compound & space group & functional & result \\
\hline
C16H14S4 & P21/c & r2SCAN & r2SCAN gap without the coupling 2.03 eV \\
monoclinic MnTi4Hf & C2/m & r2SCAN & mean interband ε2 from 800 to 2500 nm 42 \\